DFT results

Formula	Space group	System	Functional	Remark	Emission linewidth at 0 K for hole capture by the -5 charge state [eV]
monoclinic HfO2	P21/c	Re on Hf's site, net spin 1 μB at charge -4 and 0 μB at charge -5	DD-r2SCAN	an unsure charge correction; the host also self-traps holes; such values missed their lab check	0.47